First-principles data

formula, space group, case, functional, remark, result, experimental value
GeSi5, Pmma, -, GFN1-xTB (tight binding), -, mean electron mass 0.35 electron masses, -
hexagonal La2O3, "P-3m1, no. 164", (11-20) plane strained biaxially by -1.5%, HSE, -, calculated band gap 5.27 eV, unstrained La2O3 (P-3m1): band gap 5.7 eV
anti-Ruddlesden-Popper Ca4Sb2O, "I4/mmm, no. 139", -, GGA-PBEsol, -, lowest optical phonon at the zone centre (negative if imaginary) 75.21 cm⁻¹, -
monoclinic NiRuSi2, "P21, no. 4", -1% uniaxial strain parallel to [010], r²SCAN, -, lattice constant a 4.578 Å; lattice constant b 4.566 Å; lattice constant c 4.584 Å; density 7.482 g/cm³; mean distance to the nearest neighbour 2.366 Å; shortest distance from Ni to its first shell of neighbours 2.352 Å, -
InTlAlAs3, Cm, -, PET-OMat-S (machine-learned potential), -, volume 28.1 Å³ per atom, -
orthorhombic Ga3PAs2, "Pmm2, no. 25", "(100)-plane biaxial strain: +3%, cell clamped out of plane", GGA-PBEsol, doubtful: the gap is so narrow that the bands may be inverted, mean electron mass 0.03 electron masses, -
orthorhombic Mo4Ta3Ti, "Cmm2, no. 35", (010) plane strained biaxially by +0.5%, r²SCAN, -, volume 16.7 Å³ per atom, -
hexagonal PbScPCl2, "P-6m2, no. 187", -, r2SCAN+rVV10, -, volume 34.9 Å³ per atom, -
w-BN, -, -, LDA, -, shear modulus (Hill average) 411.2 GPa; Young's modulus (Hill average) 923.6 GPa; elastic constant C11 1005 GPa; elastic constant C12 150.5 GPa; elastic constant C13 64.32 GPa, "BN (cubic, F-43m): shear modulus 405 GPa (polycrystal, 298 K, binderless sintered, grain size 2-12 um); BN (α, P63/mmc): Young's modulus 33.73 GPa (ceramic, 298 K, hot-pressed, perpendicular to pressing direction)"
Zn6PAs3, R-3m, -, PET-OMAD-S (machine-learned potential), -, energy of formation 0.05 eV per atom, -
monoclinic VTi3HfN5, "Cm, no. 8", (100) plane strained biaxially by -1%, r²SCAN, -, lattice constant a 10.05 Å; lattice constant b 3.006 Å; lattice constant c 7.360 Å; density 7.575 g/cm³; mean distance to the nearest neighbour 2.071 Å; shortest distance from Hf to its first shell of neighbours 2.134 Å, -
trigonal CdSiN2, "P3m1, no. 156", fixed ZnSiN2 cell, optB88-vdW, without LO-TO splitting, top optical phonon 1216 cm⁻¹, -